First-principles data

ordered Cd₀.₂Zn₀.₈Se₀.₈Te₀.₂ (space group #160), under biaxial strain of +2% in the (0001) plane, other dimensions fixed by Stillinger-Weber (force field) → energy relative to the unstrained cell 10.49 meV/atom, mean in-plane stress, positive in tension 3.223 GPa
TaW₅Mo (space group #42), under biaxial strain of -4.5% in the (001) plane, other dimensions fixed by EAM (force field) → energy relative to the unstrained cell 154.2 meV/atom, mean in-plane stress, positive in tension -37.89 GPa
Li₁₀Zn₄O₉ (space group #137), biaxially strained by +1% in the (001) plane by rigid-ion Morse (force field) → energy relative to the unstrained cell 0.680 meV/atom, mean in-plane stress, positive in tension 1.194 GPa
CsCl-type CoSi, +1% strain applied along the [111] axis by PET-OMat-S (machine-learned potential) → energy relative to the unstrained cell 0.640 meV/atom, uniaxial stress, positive in tension 1.911 GPa
Hf3Ga2 (space group P4/mbm), +1% biaxial strain in the (001) plane by PET-OMAD-S (machine-learned potential) → energy relative to the unstrained cell 1.987 meV/atom, mean in-plane stress, positive in tension 1.743 GPa
CrTiNbN₃ (space group #156), under biaxial strain of +2.25% in the (101̄0) plane, other dimensions fixed by SevenNet-0 (machine-learned potential) → energy relative to the unstrained cell 11.63 meV/atom, mean in-plane stress, positive in tension 8.438 GPa
CuAl₂O₄ spinel, -0.5% strain applied along the [111] axis by MACE-MPA-0 (machine-learned potential) → energy relative to the unstrained cell 0.184 meV/atom, uniaxial stress, positive in tension -1.204 GPa
Fe₂Pt₂Ni₃ (space group #65), +1% strain applied along the [100] axis by EAM (force field) → energy relative to the unstrained cell 0.637 meV/atom, uniaxial stress, positive in tension 1.752 GPa
ordered In₀.₅Ga₀.₅P (space group #156), biaxially strained by -3% in the (0001) plane by GFN1-xTB (tight binding) → energy relative to the unstrained cell 19.55 meV/atom, mean in-plane stress, positive in tension -4.492 GPa
TaMnCoAl (space group #216), biaxially strained by +2.4% in the (110) plane by GAM → energy relative to the unstrained cell 18.24 meV/atom, mean in-plane stress, positive in tension 9.412 GPa
γ-Ba₄Ta₂O₉ (space group #176), -1.2% strain applied along the [11̄00] axis by PET-MAD-S 1.6 (machine-learned potential) → energy relative to the unstrained cell 0.730 meV/atom, uniaxial stress, positive in tension -1.131 GPa
Y₃ScO₆ (space group #148), +1.5% strain applied along the [0001] axis by r2SCAN meta-GGA → energy relative to the unstrained cell 1.218 meV/atom, uniaxial stress, positive in tension 1.985 GPa
MgCu2SiSSe3 (space group Cm), -1.6% biaxial strain in the (001) plane by PET-MAD-S 1.6 (machine-learned potential) → energy relative to the unstrained cell 2.447 meV/atom, mean in-plane stress, positive in tension -1.191 GPa
ordered In₀.₁₂₅Ga₀.₃₇₅Al₀.₅N (space group #156), +2.25% strain along [0001], no Poisson relaxation by PET-MAD-S 1.6 (machine-learned potential) → energy relative to the unstrained cell 6.705 meV/atom, uniaxial stress, positive in tension 8.281 GPa
Nb₄W₂Mo₃ (space group #164), biaxially strained by +0.5% in the (0001) plane by PET-OMat-S (machine-learned potential) → energy relative to the unstrained cell 0.688 meV/atom, mean in-plane stress, positive in tension 1.309 GPa
Zn₃P₂O₈ (space group #2), -2.25% strain along [010], no Poisson relaxation by MACE-MPA-0 (machine-learned potential) → energy relative to the unstrained cell 2.364 meV/atom, uniaxial stress, positive in tension -2.876 GPa